{"compound": "LiCa4B3N6", "space_group": "Im-3m", "system": "(211) surface", "method": "r²SCAN", "remark": "may be polar", "surface formation energy [J/m2]": 1.47}
{"compound": "AlSrSiN3(100) surface", "space_group": "P2_1", "method": "r²SCAN", "surface formation energy [J/m2]": 1.39}
{"compound": "TiFeTe(331) surface", "space_group": "F-43m", "system": "ISPIN = 1", "method": "r²SCAN", "remark": "may be polar", "surface formation energy [J/m2]": 1.77}
{"compound": "Fe4Mn(001) surface", "space_group": "Fmmm", "method": "r²SCAN", "surface formation energy [J/m2]": 2.12}
{"compound": "ScAu2In", "space_group": "Fm-3m", "system": "(110) surface", "method": "r²SCAN", "surface formation energy [J/m2]": 1.06}
{"compound": "C20H4B2F10", "space_group": "P-1", "system": "(1-10) surface", "method": "r2SCAN+rVV10", "surface formation energy [J/m2]": 0.18}
{"compound": "Li2PbF6", "space_group": "P-31m", "system": "(10-11) surface", "method": "r²SCAN", "surface formation energy [J/m2]": 0.46}
{"compound": "sodium hexafluoroarsenate(V)", "space_group": "Fm-3m", "system": "(111) face", "method": "r²SCAN", "surface formation energy [J/m2]": 0.21}
{"compound": "CoOs3", "space_group": "P-6m2", "system": "(10-12) surface", "method": "r²SCAN", "surface formation energy [J/m2]": 3.32}
{"compound": "Co2B", "space_group": "I4/mcm", "system": "(111) surface", "method": "r²SCAN", "surface formation energy [J/m2]": 2.87}
{"compound": "anti-Ruddlesden–Popper Ba4As2O(001) surface", "method": "r2SCAN+rVV10", "surface formation energy [J/m2]": 0.51}
{"compound": "SiI2Br(101) surface", "space_group": "Pnma", "method": "r2SCAN+rVV10", "surface formation energy [J/m2]": 0.10}